hydroxylated α-Al2O3(0001), with 15.3 bridging OH per nm², reaction O-H* + AlMe2Cl → O-AlMe2* + HCl (first ligand exchange), 1.37 nm² cell by r²SCAN+rVV10 (remark: this method missed its lab check on barriers; a lower path may exist; the saddle may be that of another motion) -> reaction barrier with respect to the adsorbed initial state 1.34 eV, relative energy of the TS (separated reactants = 0) -0.71 eV, back-reaction barrier from the surface-bound products 0.25 eV, overall barrier for reaction and desorption, taken as the largest uphill energy difference from any earlier to any later state 1.69 eV
cubic zirconium nitride in Fm-3m, #225, phosphorus interstitial, most stable site, P takes a site of N and pushes that atom out, P next to 1 N, host N displaced off the lattice sites by r²SCAN (remark: rough, from a coarse k-mesh) -> defect relaxation volume 20.9 Å3
the gas-phase dissociative ionization e⁻ + CrCp(CO)2(NO) → CrCp(CO)(NO) + CO⁺ + 2 e⁻ by PBE0-D3(BJ)//ωB97X-D3(BJ) (remark: not checked against measurements; the double hybrid and the other functionals disagree) -> thermochemical threshold at 0 K 15.46 eV
freely suspended single-layer graphene, one impact of a neutral 50 eV Ar atom, incident along the normal, on a line that passes 1.10 Å from C at the top and 1.11 Å from C at the top, slab at 0 K, depths below the host's highest atom, negative above it by r²SCAN molecular dynamics (remark: one trajectory, not a mean) -> potential energy change at 30.8 fs 27.45 eV, potential energy change at 50.4 fs 32.84 eV, potential energy change at 131.9 fs 30.47 eV, potential energy change at 224 fs 25.51 eV, potential energy change at 310.5 fs 21.42 eV, potential energy change at 355.4 fs 20.68 eV
Al replacing Ni at the coincident-site interface formed by Si-terminated NiSi2(111) and Ta-terminated WC-type TaN(0001), one solute atom per 0.88 nm², matched at 7:12 surface cells, rotated by 10.9°, TaN strained by -1% and -1% by PBEsol (remark: the same calculation in r2SCAN missed its lab check; an idealized interface, with no sites tried inside the TaN; the conductor would break within itself first) -> change in Griffith work of interfacial separation per solute atom (Rice-Wang, negative if embrittling), solute on the TaN fracture surface 0.64 eV
adsorbate-free Co (0001) facet, surface Co atom (bonded to 9 Co, and to Si of the adsorbate; level with the adsorbate-free surface's top heavy atom) beside the adsorbed product of the step SiCl4 → SiCl3* + Cl*, coverage 1.19 per nm² by r²SCAN on r²SCAN+rVV10 geometries (remark: the product may have lower forms) -> initial-state Bader charge of Co (no core hole) -0.30 e, final-state Bader charge of Co, including the core-hole charge -0.32 e, Co local magnetic moment (spin part, ground state) 1.42 μB, on-site spin magnetic moment μ_s of Co (XPS final state, with core hole) 0.32 μB
monoclinic hafnium oxide in P2_1/c, #14, barium dopant on a hafnium site complexed with a hydrogen interstitial, net spin 1 μB at charge -2 and 0 μB at charge -3 by HISS (remark: one charge is never the lowest (negative U); one vibration describes it poorly; such barriers missed their lab check, and real ones can be far lower) -> classical thermal barrier for electron capture from the 1D configuration-coordinate model, starting charge state -2 0.27 eV, Marcus-theory energy barrier to electron capture, initial charge -2 0.29 eV
exchange reaction AlH2Cl(g) + BH3(g) → AlH3(g) + BH2Cl(g) by collision-limit rate theory on CCSD(T)//ωB97X-D3(BJ) (remark: not checked against measurements; no saddle was found, and the real rate may be far lower; the pair may be trapped as a complex) -> upper bound on log10(k_∞/cm³ molecule⁻¹ s⁻¹) at 100 °C -18.6, upper bound on log10(k_∞/cm³ molecule⁻¹ s⁻¹) at 200 °C -16.6, upper bound on log10(k_∞/cm³ molecule⁻¹ s⁻¹) at 300 °C -15.3, upper bound on log10(k_∞/cm³ molecule⁻¹ s⁻¹) at 400 °C -14.3